Relaxed structures from a DFT study of these cases:
- an O vacancy with added H near the interface of amorphous ZrO2 on amorphous Al2O3
- an O vacancy near the interface of amorphous ZrO2 on amorphous Al2O3

They can include metastable forms and reference structures, such as a clean host or a free molecule. Learned potentials proposed many of the starting structures, and made any amorphous part.

A periodic cell (Al52HO157Zr40, charge -1), relaxed in r2SCAN:
250
Lattice="11 0 0 0 11 0 0 0 23.5601" pbc="T T T"
O 0.707 4.501 0.13
Al 3.281 7.123 0.064
Zr 0.024 6.552 0.158
Zr 4.623 2.248 0.423
Zr 1.114 9.458 0.379
O 9.607 3.088 0.509
O 3.727 5.394 0.526
O 7.103 7.241 0.497
O 2.306 0.146 0.556
Zr 8.127 1.779 0.817
O 10.113 8.28 1.047
Zr 4.494 9.969 1.022
Zr 8.047 8.905 1.07
O 1.685 7.537 1.236
O 4.393 7.754 1.385
O 8.622 10.926 1.388
O 7.438 4.962 1.592
O 0.85 1.935 1.655
O 6.325 9.816 1.737
Zr 5.35 5.769 1.868
O 4.34 1.058 1.981
O 4.998 3.653 1.992
O 10.225 5.857 2.103
Zr 0.004 3.801 2.163
O 0.772 9.787 2.39
O 6.952 1.6 2.544
O 3.332 9.856 2.663
Zr 2.085 0.585 2.757
O 1.617 4.311 3.068
Zr 10.641 8.03 3.067
O 8.514 8.93 3.111
Zr 2.973 7.908 3.207
O 3.938 6.115 3.344
Zr 8.278 5.325 3.414
O 6.647 6.692 3.354
Zr 7.432 10.785 3.462
Zr 5.187 2.358 3.586
O 9.493 3.589 3.571
O 1.257 7.041 3.883
O 3.291 1.583 4.101
O 9.104 0.735 4.161
O 6.934 3.9 4.209
O 9.387 6.938 4.394
O 6.066 9.535 4.404
O 0.981 0.735 4.458
Zr 2.668 4.993 4.615
O 4.403 3.882 4.689
Zr 7.452 7.944 4.861
Zr 8.354 2.483 5.02
O 10.898 8.941 4.974
O 6.525 1.375 5.064
O 3.446 8.421 5.065
Zr 10.408 10.824 5.522
O 1.812 3.401 5.645
O 8.453 9.698 5.62
O 7.512 5.965 5.686
Zr 2.329 1.411 5.979
Zr 5.812 4.744 5.98
Zr 10.887 7.139 6.093
Zr 4.772 9.479 6.098
O 1.593 5.922 6.157
O 4.162 0.448 6.259
O 10.015 1.944 6.274
O 10.174 5.163 6.29
O 4.153 5.92 6.371
O 6.508 8.317 6.639
O 7.701 3.46 6.704
O 1.274 10.873 6.774
O 4.857 3.269 7.2
Zr 0.729 4.136 7.225
Zr 5.699 1.406 7.515
Zr 8.473 5.234 7.542
O 1.087 8.087 7.464
Zr 7.808 9.712 7.571
O 9.905 10.459 7.578
O 7.758 0.829 7.668
Zr 2.904 6.92 7.655
O 9.364 7.312 7.653
O 3.74 8.769 7.78
O 1.536 2.326 7.907
O 5.824 10.342 7.92
O 6.401 5.321 7.97
Zr 9.549 1.612 8.258
O 9.991 3.733 8.426
O 1.431 5.507 8.547
Zr 0.747 9.857 8.467
O 3.955 1.016 8.843
Zr 5.057 4.259 9.046
O 6.148 2.451 9.254
O 3.963 6.045 9.352
O 10.992 0.735 9.526
O 8.357 9.269 9.497
Zr 4.351 9.882 9.538
O 8.583 5.571 9.582
Zr 2.291 1.741 9.748
O 3.195 3.634 9.766
O 2.186 10.389 9.808
Zr 9.465 7.448 9.911
O 8.921 2.18 10.13
O 10.984 8.77 10.062
O 5.846 8.456 10.296
O 2.124 7.433 10.425
Zr 2.069 5.349 10.479
Zr 9.623 4.053 10.618
O 0.784 3.718 10.658
O 5.84 10.964 10.692
Zr 4.273 7.415 10.987
Zr 5.629 1.885 11.122
O 5.631 4.147 11.081
O 10.643 6.079 11.114
Zr 7.29 9.626 11.21
Zr 10.191 0.842 11.46
O 3.718 1.656 11.469
O 8.446 7.82 11.617
Zr 1.542 9.006 11.608
O 3.627 9.246 11.619
O 1.298 1.424 11.75
O 8.217 0.368 11.967
O 8.319 4.473 12.201
O 3.147 5.908 12.194
O 10.172 2.7 12.287
Al 6.609 4.791 12.319
H 6.438 6.489 12.315
O 10.903 10.116 12.35
Al 0.88 3.159 12.373
Al 2.741 1.222 12.906
Al 10.818 6.289 12.883
O 6.483 2.174 12.955
O 1.117 7.494 13.112
O 0.658 4.762 13.24
Al 7.7 7.367 13.203
O 7.011 9.071 13.204
Al 8.128 1.372 13.531
O 2.077 10.513 13.456
O 2.207 2.88 13.562
O 9.173 6.34 13.745
O 4.261 0.642 13.81
Al 2.73 6.615 13.793
O 9.801 0.75 13.921
O 6.663 4.66 14.073
Al 0.304 10.697 14.096
Al 8.459 4.572 14.179
O 3.529 8.197 14.199
Al 5.62 1.553 14.399
Al 3.571 10.019 14.412
O 8.65 2.841 14.502
O 4.423 5.888 14.624
O 7.022 0.487 14.716
Al 1.528 4.077 14.844
Al 6.865 9.721 14.85
O 6.805 7.294 14.919
O 0.838 1.205 15.133
Al 10.22 2.126 15.133
Al 4.915 7.548 15.187
Al 5.418 4.643 15.307
O 1.984 5.809 15.256
O 5.201 9.49 15.446
O 10.803 9.649 15.428
O 10.833 3.836 15.52
O 5.223 2.845 15.555
O 8.223 9.184 15.846
O 3.076 10.799 15.948
O 8.442 5.215 15.994
Al 8.206 7.318 16.12
Al 2.196 1.332 16.233
O 2.399 3.187 16.177
O 9.978 7.086 16.422
O 9.635 1.223 16.541
Al 10.249 5.191 16.629
Al 9.331 10.421 16.554
Al 0.06 8.456 16.702
O 4.327 7.348 16.855
Al 2.272 6.245 16.989
O 5.855 4.892 17.067
Al 4.354 10.307 17.162
Al 5.494 2.423 17.322
O 1.633 7.915 17.336
O 5.285 0.75 17.417
O 7.239 2.848 17.543
Al 7.642 4.65 17.513
O 0.726 5.501 17.547
O 7.349 7.167 17.691
Al 8.491 1.647 17.769
O 10.339 9.687 17.837
O 8.011 10.967 17.818
O 2.476 1.538 17.943
Al 2.525 3.381 17.966
Al 5.607 7.629 18.009
O 9.584 4.367 18.124
O 3.19 5.173 18.083
O 5.541 9.354 18.203
O 2.979 10.066 18.382
O 4.397 3.16 18.59
Al 4.899 4.979 18.641
Al 2.14 8.652 18.87
Al 6.9 10.216 18.914
O 1.151 3.533 19.139
Al 0.141 5.039 19.221
O 9.117 2.054 19.334
O 7.604 5.11 19.25
Al 2.674 0.495 19.444
O 5.307 6.583 19.366
Al 10.685 10.367 19.436
Al 8.003 6.948 19.463
O 0.846 0.623 19.743
O 9.734 6.844 19.657
O 7.663 8.829 19.714
Al 8.804 3.835 19.783
O 0.689 8.978 19.842
O 3.055 7.909 20.15
O 1.124 6.233 20.155
O 6.684 0.418 20.269
Al 0.98 2.295 20.391
O 2.732 1.986 20.475
O 5.332 4.429 20.451
Al 3.962 3.202 20.572
Al 0.008 7.542 20.598
O 9.436 10.779 20.578
Al 8.244 1.274 20.721
O 10.245 4.239 20.741
O 3.739 10.623 20.746
Al 2.691 6.3 20.992
O 7.818 3.042 21.057
Al 5.705 6.071 21.184
O 7.258 6.936 21.179
O 2.966 4.515 21.327
Al 5.258 0.283 21.439
Al 7.236 8.672 21.423
Al 3.953 8.869 21.378
O 5.053 2.214 21.579
O 5.651 9.353 21.698
Al 6.359 3.455 21.849
O 4.311 6.943 21.931
O 0.419 2.399 22.091
O 0.046 8.058 22.295
Al 9.499 10.62 22.335
O 8.43 1.001 22.483
Al 10.323 3.847 22.552
O 6.355 5.063 22.605
O 1.936 6.34 22.637
O 8.391 9.276 22.597
O 9.393 5.492 22.938
O 3.098 8.918 23.022
Al 2.468 4.537 23.1
O 0.042 10.948 23.067
O 5.088 0.351 23.212
O 2.74 2.766 23.421
Al 1.249 1.523 23.485
O 6.566 2.693 23.495
Al 7.731 5.69 23.527

A periodic cell (Al52HO157Zr40, charge +3), relaxed in r2SCAN:
250
Lattice="11 0 0 0 11 0 0 0 23.5601" pbc="T T T"
O 0.673 4.511 0.131
Zr 10.98 6.555 0.139
Al 3.25 7.137 0.097
Zr 4.595 2.252 0.425
Zr 1.083 9.461 0.373
O 9.588 3.085 0.513
O 7.022 7.253 0.51
O 2.286 0.141 0.593
O 3.689 5.413 0.566
Zr 8.115 1.773 0.843
O 10.048 8.281 1.031
Zr 7.997 8.908 1.076
Zr 4.445 9.991 1.066
O 1.607 7.541 1.305
O 4.327 7.777 1.441
O 8.562 10.913 1.435
O 7.395 4.984 1.581
O 0.819 1.93 1.665
O 6.275 9.811 1.794
Zr 5.312 5.797 1.877
O 4.337 1.067 2
O 4.969 3.663 2.006
Zr 10.972 3.794 2.134
O 10.183 5.853 2.098
O 0.738 9.781 2.401
O 6.97 1.608 2.641
Zr 2.041 0.583 2.775
O 3.309 9.866 2.751
Zr 10.601 8.033 3.015
O 1.599 4.298 3.051
O 8.474 8.902 3.139
Zr 2.916 7.927 3.259
Zr 8.25 5.295 3.379
O 3.894 6.151 3.39
O 6.61 6.67 3.397
Zr 7.375 10.744 3.471
Zr 5.17 2.384 3.575
O 9.459 3.562 3.551
O 1.188 7.004 3.959
O 3.292 1.566 4.129
O 9.063 0.657 4.197
O 6.894 3.858 4.21
O 9.372 6.904 4.377
O 0.95 0.725 4.48
O 6.02 9.499 4.481
Zr 2.612 4.981 4.577
O 4.36 3.911 4.69
Zr 7.445 7.886 4.886
Zr 8.34 2.436 4.977
O 10.878 8.929 4.956
O 6.492 1.352 5.176
O 3.356 8.359 5.199
Zr 10.383 10.785 5.546
O 1.767 3.385 5.639
O 7.516 5.882 5.669
O 8.417 9.643 5.711
Zr 10.913 7.087 5.936
Zr 2.344 1.399 5.954
Zr 5.785 4.718 5.965
Zr 4.752 9.413 6.135
O 1.624 5.923 6.213
O 9.988 1.849 6.295
O 10.219 5.128 6.285
O 4.145 0.388 6.353
O 4.17 5.892 6.542
O 7.699 3.358 6.705
O 6.463 8.223 6.673
O 1.327 10.8 6.743
O 4.882 3.208 7.165
Zr 0.755 4.091 7.238
Zr 5.822 1.374 7.399
O 9.237 7.338 7.395
Zr 8.471 5.162 7.47
Zr 7.837 9.511 7.621
Zr 2.863 6.876 7.717
O 0.754 7.939 7.73
O 9.956 10.345 7.655
O 7.795 0.64 7.796
O 1.656 2.291 7.917
O 5.823 10.27 7.935
O 6.458 5.273 7.986
O 3.596 8.779 7.986
Zr 9.541 1.533 8.269
O 10.012 3.657 8.385
Zr 0.871 9.94 8.461
O 1.454 5.469 8.613
O 4.162 1.059 9.01
Zr 5.099 4.207 8.988
O 6.275 2.444 9.161
Zr 10.052 7.4 9.325
O 4.057 6.06 9.373
O 0.063 0.735 9.521
O 8.831 5.692 9.46
Zr 4.357 10.067 9.518
O 8.497 8.824 9.643
Zr 2.287 1.795 9.825
O 3.221 3.676 9.805
O 2.292 10.516 9.851
O 5.822 8.468 10.14
O 0.139 8.875 10.148
O 8.994 2.164 10.155
O 2.335 7.441 10.308
Zr 9.712 4.046 10.542
Zr 2.116 5.335 10.536
O 0.843 3.672 10.618
O 5.906 10.886 10.765
Zr 5.626 1.861 10.975
O 5.649 4.079 10.99
O 10.816 6.151 10.979
Zr 4.409 7.292 10.995
H 7.068 6.465 11.059
Zr 7.328 9.561 11.16
Zr 10.228 0.848 11.477
O 3.734 1.637 11.482
O 3.737 9.142 11.477
Zr 1.609 9.036 11.638
O 1.326 1.441 11.771
O 8.264 0.242 11.888
O 6.535 6.483 11.872
O 8.464 4.494 12.077
O 3.36 5.967 12.213
O 10.218 2.718 12.301
Al 6.766 4.21 12.296
Al 0.913 3.168 12.367
O 10.953 10.112 12.365
O 6.719 2.403 12.637
Al 10.87 6.333 12.765
Al 2.787 1.278 12.942
O 1.205 7.496 13.013
O 0.775 4.841 13.097
O 7.309 8.771 13.054
Al 8.084 1.414 13.424
Al 7.436 6.927 13.409
O 2.135 10.511 13.376
O 2.239 2.937 13.549
O 9.204 6.37 13.592
Al 2.803 6.63 13.807
O 4.247 0.713 13.889
O 9.78 0.772 13.853
O 6.86 4.99 13.936
Al 0.314 10.716 14.076
Al 8.671 4.592 14.19
O 3.513 8.234 14.191
Al 3.571 10.04 14.396
O 6.998 0.42 14.466
O 8.599 2.853 14.467
O 4.506 6 14.639
Al 6.971 9.624 14.67
Al 1.557 4.104 14.823
Al 5.505 1.285 14.943
O 6.779 7.376 15.035
O 0.844 1.238 15.054
Al 10.196 2.145 15.05
Al 5.586 4.785 15.231
O 2.03 5.822 15.237
O 10.767 3.948 15.343
Al 4.886 7.665 15.254
O 5.266 9.543 15.256
O 5.399 3.022 15.382
O 10.836 9.699 15.427
O 8.253 9.255 15.819
O 2.999 10.73 15.94
O 8.466 5.276 15.964
Al 2.158 1.317 16.231
O 2.342 3.176 16.173
Al 8.236 7.446 16.206
O 9.999 7.145 16.408
O 9.664 1.282 16.506
Al 9.355 10.482 16.543
Al 10.249 5.25 16.612
O 5.235 0.945 16.736
Al 0.088 8.515 16.71
O 4.371 7.538 16.918
O 5.906 4.911 17.044
Al 2.243 6.257 16.995
Al 4.329 10.393 17.137
Al 5.539 2.651 17.192
O 1.651 7.94 17.337
O 7.282 2.877 17.512
Al 7.704 4.674 17.512
O 0.719 5.51 17.522
O 7.369 7.257 17.734
O 8.028 0.041 17.812
Al 8.553 1.71 17.773
O 10.341 9.737 17.833
O 2.544 1.52 17.926
Al 2.569 3.378 17.958
O 3.22 5.205 18.041
O 9.577 4.382 18.083
Al 5.649 7.797 18.078
O 5.619 9.577 18.14
O 3.043 10.101 18.407
O 4.441 3.178 18.506
Al 4.924 5.051 18.627
Al 2.177 8.678 18.871
Al 7.021 10.253 18.978
O 1.172 3.552 19.103
Al 0.167 5.056 19.218
O 7.614 5.13 19.247
O 9.126 2.098 19.358
O 5.342 6.663 19.37
Al 10.697 10.398 19.443
Al 2.666 0.519 19.48
Al 8.001 6.948 19.505
O 0.847 0.666 19.736
O 9.737 6.864 19.658
Al 8.811 3.871 19.803
O 7.638 8.821 19.761
O 0.708 9.009 19.825
O 1.139 6.262 20.14
O 3.064 7.936 20.168
O 6.683 0.472 20.274
O 2.739 2.041 20.45
Al 0.975 2.344 20.389
O 5.301 4.472 20.409
Al 3.957 3.253 20.611
Al 0.018 7.573 20.584
O 9.419 10.793 20.569
Al 8.254 1.316 20.748
O 10.276 4.259 20.727
O 3.713 10.658 20.789
Al 2.68 6.331 21.023
O 7.846 3.087 21.104
Al 5.674 6.09 21.198
O 7.256 6.922 21.229
O 2.952 4.546 21.364
Al 3.929 8.896 21.414
Al 5.253 0.295 21.46
Al 7.205 8.658 21.471
O 5.048 2.249 21.605
O 5.634 9.376 21.699
Al 6.37 3.455 21.892
O 4.29 6.965 21.963
O 0.404 2.407 22.09
O 0.035 8.085 22.29
Al 9.486 10.617 22.328
O 8.424 1.003 22.506
Al 10.298 3.846 22.547
O 6.294 5.061 22.616
O 8.366 9.287 22.62
O 1.906 6.366 22.666
O 9.353 5.492 22.932
Al 2.44 4.549 23.127
O 3.065 8.927 23.061
O 0.023 10.959 23.077
O 5.064 0.353 23.235
O 2.713 2.772 23.435
Al 1.226 1.525 23.489
O 6.557 2.688 23.538
Al 7.682 5.717 23.504

A periodic cell (Al52HO157Zr40, charge +2, net moment 1 μB), relaxed in r2SCAN:
250
Lattice="11 0 0 0 11 0 0 0 23.5601" pbc="T T T"
O 0.683 4.513 0.135
Zr 10.987 6.56 0.148
Al 3.248 7.141 0.107
Zr 4.601 2.245 0.434
Zr 1.09 9.462 0.393
O 9.596 3.086 0.513
O 7.061 7.276 0.483
O 2.289 0.141 0.605
O 3.692 5.412 0.564
Zr 8.125 1.774 0.865
O 10.074 8.287 1.046
Zr 8.015 8.927 1.087
Zr 4.458 9.987 1.083
O 1.638 7.54 1.286
O 4.343 7.773 1.444
O 8.603 10.921 1.413
O 7.388 4.991 1.586
O 0.83 1.935 1.671
O 6.293 9.831 1.796
Zr 5.3 5.787 1.896
O 4.33 1.062 2.007
O 4.966 3.654 2.01
Zr 10.978 3.803 2.146
O 10.193 5.857 2.099
O 0.749 9.775 2.42
O 6.957 1.587 2.635
Zr 2.046 0.584 2.787
O 3.315 9.862 2.76
Zr 10.601 8.024 3.047
O 1.591 4.303 3.081
O 8.472 8.915 3.142
Zr 2.913 7.919 3.27
Zr 8.237 5.293 3.395
O 3.885 6.139 3.395
O 6.6 6.679 3.381
O 9.442 3.556 3.527
Zr 7.379 10.741 3.525
Zr 5.166 2.373 3.584
O 1.189 7.011 3.943
O 3.278 1.579 4.133
O 9.078 0.69 4.182
O 6.884 3.85 4.211
O 9.336 6.905 4.363
O 0.952 0.728 4.494
O 5.984 9.485 4.465
Zr 2.602 4.989 4.621
O 4.353 3.901 4.692
Zr 7.423 7.884 4.888
Zr 8.345 2.453 4.994
O 10.84 8.917 4.989
O 6.503 1.339 5.166
O 3.335 8.332 5.213
Zr 10.374 10.793 5.539
O 1.756 3.395 5.662
O 7.474 5.879 5.653
O 8.351 9.705 5.659
Zr 2.334 1.408 5.976
Zr 5.776 4.697 5.975
Zr 10.81 7.064 5.998
Zr 4.733 9.4 6.133
O 10.122 5.058 6.164
O 1.546 5.923 6.227
O 4.147 0.378 6.302
O 9.978 1.865 6.304
O 4.111 5.855 6.512
O 7.672 3.357 6.717
O 6.429 8.214 6.658
O 1.323 10.816 6.769
O 4.859 3.185 7.173
Zr 0.681 4.127 7.232
O 9.104 7.418 7.325
Zr 5.795 1.347 7.397
Zr 8.464 5.193 7.482
Zr 7.828 9.491 7.607
O 9.927 10.358 7.615
Zr 2.837 6.861 7.709
O 0.744 7.952 7.735
O 7.77 0.644 7.799
O 1.596 2.319 7.928
O 5.804 10.253 7.925
O 6.426 5.257 7.981
O 3.605 8.754 7.997
Zr 9.499 1.546 8.271
O 9.959 3.684 8.389
Zr 0.806 9.928 8.471
O 1.529 5.433 8.618
O 4.06 1.009 8.9
Zr 5.089 4.176 8.999
O 6.215 2.389 9.183
Zr 10.083 7.301 9.286
O 4.071 6.04 9.376
O 0.001 0.72 9.524
O 8.723 5.706 9.523
Zr 4.323 10.064 9.508
O 8.482 8.893 9.6
Zr 2.282 1.783 9.788
O 3.226 3.645 9.849
O 2.247 10.493 9.864
O 8.963 2.187 10.164
O 5.833 8.441 10.171
O 0.13 8.844 10.152
O 2.331 7.414 10.311
Zr 9.689 4.071 10.547
Zr 2.122 5.31 10.541
O 0.818 3.669 10.608
O 5.911 10.885 10.683
Zr 5.692 1.847 11.045
O 5.673 4.056 10.99
O 10.814 6.096 10.981
Zr 4.399 7.279 10.984
H 7.085 6.451 11.054
Zr 7.336 9.567 11.112
O 3.781 1.574 11.449
Zr 10.207 0.85 11.475
O 3.726 9.137 11.459
Zr 1.593 9.04 11.6
O 1.34 1.442 11.743
O 8.227 0.288 11.9
O 6.566 6.418 11.88
O 8.483 4.477 12.144
O 3.377 5.96 12.226
O 10.221 2.701 12.316
Al 0.914 3.154 12.35
Al 6.76 4.275 12.306
O 10.945 10.125 12.365
O 6.714 2.451 12.707
Al 10.877 6.322 12.762
Al 2.802 1.268 12.905
O 1.207 7.487 13.004
O 7.319 8.771 13.03
O 0.784 4.826 13.103
Al 8.093 1.431 13.448
Al 7.456 6.947 13.404
O 2.138 10.519 13.367
O 2.256 2.927 13.525
O 9.218 6.385 13.598
Al 2.797 6.643 13.8
O 4.259 0.716 13.878
O 9.774 0.764 13.881
O 6.862 5.008 13.964
Al 0.321 10.723 14.071
Al 8.67 4.591 14.174
O 3.517 8.241 14.192
Al 3.574 10.046 14.383
O 7.003 0.422 14.474
O 8.612 2.858 14.502
O 4.509 6.008 14.657
Al 6.984 9.62 14.656
Al 1.57 4.1 14.804
Al 5.512 1.293 14.937
O 6.793 7.401 15.03
O 0.855 1.244 15.051
Al 10.211 2.148 15.061
Al 5.587 4.791 15.244
O 2.032 5.824 15.232
Al 4.893 7.674 15.252
O 5.274 9.55 15.252
O 5.399 3.027 15.396
O 10.792 3.943 15.354
O 10.858 9.706 15.432
O 8.272 9.263 15.81
O 3.011 10.732 15.932
O 8.481 5.285 15.965
Al 2.174 1.32 16.22
O 2.363 3.179 16.16
Al 8.253 7.451 16.201
O 10.014 7.15 16.41
O 9.69 1.288 16.524
Al 9.371 10.49 16.539
Al 10.261 5.247 16.607
O 5.243 0.94 16.732
Al 0.1 8.52 16.712
O 4.386 7.566 16.919
O 5.923 4.926 17.048
Al 2.244 6.255 16.988
Al 4.348 10.378 17.12
Al 5.548 2.64 17.196
O 1.663 7.94 17.337
O 7.29 2.879 17.515
Al 7.718 4.676 17.509
O 0.727 5.511 17.525
O 7.387 7.272 17.733
O 8.04 0.047 17.812
Al 8.566 1.715 17.777
O 10.349 9.74 17.836
O 2.55 1.523 17.917
Al 2.579 3.38 17.949
O 3.232 5.209 18.027
O 9.588 4.378 18.081
Al 5.668 7.805 18.077
O 5.638 9.583 18.144
O 3.058 10.101 18.398
O 4.45 3.18 18.501
Al 4.935 5.057 18.623
Al 2.192 8.68 18.871
Al 7.038 10.258 18.983
O 1.186 3.555 19.102
Al 0.178 5.059 19.22
O 7.629 5.138 19.242
O 9.136 2.104 19.362
O 5.352 6.669 19.363
Al 10.708 10.401 19.448
Al 2.681 0.52 19.47
Al 8.018 6.956 19.502
O 0.862 0.667 19.734
O 9.755 6.864 19.656
Al 8.821 3.877 19.804
O 7.662 8.83 19.767
O 0.721 9.011 19.824
O 1.156 6.265 20.135
O 3.076 7.94 20.17
O 6.696 0.479 20.275
O 2.756 2.042 20.442
Al 0.992 2.345 20.39
O 5.306 4.48 20.402
Al 3.971 3.257 20.611
Al 0.034 7.573 20.587
O 9.436 10.806 20.577
O 10.287 4.264 20.728
Al 8.264 1.324 20.753
O 3.726 10.659 20.783
Al 2.694 6.333 21.026
O 7.851 3.095 21.1
Al 5.688 6.092 21.196
O 7.268 6.926 21.216
O 2.961 4.544 21.362
Al 3.943 8.897 21.419
Al 5.264 0.296 21.463
Al 7.224 8.658 21.48
O 5.062 2.253 21.604
O 5.649 9.378 21.691
Al 6.384 3.452 21.907
O 4.302 6.964 21.96
O 0.418 2.411 22.089
O 0.04 8.081 22.291
Al 9.494 10.634 22.342
O 8.431 1.019 22.508
Al 10.308 3.849 22.554
O 6.311 5.065 22.611
O 8.383 9.297 22.619
O 1.913 6.364 22.66
O 9.361 5.492 22.935
Al 2.446 4.549 23.125
O 3.079 8.93 23.061
O 0.039 10.963 23.077
O 5.061 0.348 23.236
O 2.723 2.77 23.433
Al 1.231 1.524 23.498
O 6.562 2.686 23.545
Al 7.692 5.722 23.515
